Calculated properties

Task: estimate the ωB97M-V//ωB97X-D3(BJ) result for gaseous PtCl4 (name: platinum tetrachloride).
Answer: Cl 3p character of the excess-electron orbital in the relaxed anion 54 %, Pt 5d character of the excess-electron orbital in the relaxed anion 45 % and RMS orbital radius of the additional electron in the relaxed negative ion 2.0 angstrom

Task: estimate the ωB97M-V//ωB97X-D3(BJ) result for gaseous SiCl3(OH) (name: trichloro(hydroxy)silane).
Answer: Cl 3p character of the excess-electron orbital in the relaxed anion 37 %, Si 3s character of the excess-electron orbital in the relaxed anion 29 %, Si 3p character of the excess-electron orbital in the relaxed anion 23 %, excess-electron MO fraction outside the free atoms' occupied AO shells (optimized anion) 6 % and RMS orbital radius of the additional electron in the relaxed negative ion 2.1 angstrom

Task: estimate the ωB97M-V//ωB97X-D3(BJ) result for gaseous Si(CF3)Cl3 (name: trichloro(trifluoromethyl)silane).
Answer: Cl 3p character of the excess-electron orbital in the relaxed anion 38 %, Si 3p character of the excess-electron orbital in the relaxed anion 28 %, Si 3s character of the excess-electron orbital in the relaxed anion 27 %, excess-electron MO fraction outside the free atoms' occupied AO shells (optimized anion) 5 % and RMS orbital radius of the additional electron in the relaxed negative ion 2.0 angstrom